First-principles data

r2SCAN run on SrNbVO6 (space group P21212) finished: net magnetic moment = 0.0 μB/atom